First-principles data

Ag substituting for Ti at the (113) twin boundary in C54 TiSi2, one solute atom per 0.72 nm², with a the shortest axis and c the longest by RPBE (remark: not checked against measurements; may depend strongly on the coverage; the fracture surfaces are metastable) => Rice-Wang change in work of separation per solute atom, solute left in its as-cleaved position (negative if embrittling) -0.51 eV
Mn_Mo substitutional defect at the (114) symmetric [1-10]-tilt grain boundary in C11b MoSi2, one solute per 0.81 nm² of boundary area by PBEsol (remark: not checked against measurements; the fracture surfaces are metastable) => Rice-Wang embrittlement energy per solute atom, signed negative for embrittlers and positive for cohesion enhancers, solute at its lowest-energy site on either fracture surface -0.65 eV
Zn at the coincidence-site interface formed by joining Mo(110) to Ru(0001), one impurity atom per 1.05 nm², near-coincidence match of 15:16 surface cells, in-plane rotation 24.7°, misfit accommodated by straining the ruthenium 3% and 0.9% by r2SCAN (remark: this method missed its lab check; an idealized interface, with no sites tried inside the Ru) => change in ideal work of separation per segregant atom, Rice-Wang thermodynamic model, segregant on the Mo fracture surface (negative if embrittling) -0.55 eV, change in the Griffith work of interfacial separation due to the solute (solute on the Mo fracture surface) -0.08 J m⁻²
Co substituting for Ru at the coincidence interface of RuAl(110) with N-terminated TiN(111), one solute atom per 1.64 nm², matched at 13:21 surface cells, rotated by 11.3°, TiN strained by 1.7% and -1.2% by RPBE (remark: the same calculation in r2SCAN missed its lab check; an idealized interface, with no sites tried inside the TiN) => free-surface minus interface segregation energy per solute atom (Rice-Wang, negative = embrittling), with the solute on the RuAl fracture surface 0.49 eV
Co substituting for Al at the Σ3 (111)[1-10] symmetric tilt grain boundary in IrAl with the CsCl structure, one solute per 0.62 nm² of boundary area by RPBE (remark: not checked against measurements; the fracture surfaces are metastable) => Rice-Wang embrittlement energy per solute atom, signed negative for embrittlers and positive for cohesion enhancers, solute at its lowest-energy site on either fracture surface -0.03 eV
Cl replacing Si at the NiSi2(111)/α-quartz SiO2(0001) coincidence interface (Si-terminated NiSi2, O-terminated SiO2), one solute per 0.88 nm² of interface, lattice-matched at 7:4 surface cells with a 19.1° twist, mismatch strain of 2.4% and 2.4% taken up by SiO2 by r2SCAN (remark: this method missed its lab check; an idealized interface, with no sites tried inside the SiO2; the partner has distorted; the conductor would break within itself first; the bare oxygen-rich face may have a lower form) => free-surface minus interface segregation energy per solute atom (Rice-Wang, negative = embrittling), with the solute on the NiSi2 fracture surface -1.71 eV, change in work of separation per unit area, solute on the NiSi2 fracture surface -0.31 J m⁻²
W substituting for Co at the Σ3 (112)[1-10] symmetric tilt grain boundary in fluorite CoSi2, one solute atom per 1.04 nm² by RPBE (remark: not checked against measurements; the fracture surfaces are metastable; a lower, rearranged form isn't counted) => Rice-Wang embrittlement energy per solute atom, signed negative for embrittlers and positive for cohesion enhancers, solute at its lowest-energy site on either fracture surface -0.44 eV
Bi at the coincidence-lattice interface between Cu(111) and Si-terminated 3C-SiC(111), one solute per 0.72 nm² of interface, lattice-matched at 13:9 surface cells with a 13.9° twist, mismatch strain of -1.4% and -1.4% taken up by SiC by r2SCAN (remark: this method missed its lab check; an idealized interface, with no sites tried inside the SiC; the conductor would break within itself first; includes a transfer of charge that parted faces wouldn't have) => free-surface minus interface segregation energy per solute atom (Rice-Wang, negative = embrittling), with the solute on the SiC fracture surface -3.46 eV, change in work of separation per unit area, solute on the SiC fracture surface -0.77 J m⁻²